Simulation summary

Within r²SCAN, the recoil ejection of H from the surface of HCl-modified H-Si(110) (originally one H on each top Si, 2.4 HCl/nm² added) (primary knock-on atom H in the topmost position, 1 H–Si bond to the slab, directed along the normal toward vacuum, 1.25 nm² cell, 0 K) (remark: Bader's method divides the host's own bonds unreliably) is found to have a mean Bader charge of the Si bonded to it (before the kick) of 1.80 e. The recoil ejection of SiO3 from the surface of β-Si3N4(10-10) (bare, then 2 N exchanged for 3 O, 3.0/nm²) (SiO3 kicked as a unit along the outward surface normal, shared ligands included, bound by 1 Si-N and 3 O-Si bonds, Si 1.04 Å below the topmost atom, 1.32 nm² supercell, T = 0 K) was studied in r²SCAN, where its mean Bader charge of the Si bonded to it (before the kick) equals 3.10 e.